First-principles data

Formula & Space group & Method & Excess enthalpy over a mechanical mixture of I4/mcm BaZrO₃ and I4/mcm BaSnO₃ [meV atom⁻¹] \\
\hline
Ba2ZrSnO6 & Fm-3m & GGA-PBEsol & -28.48 \\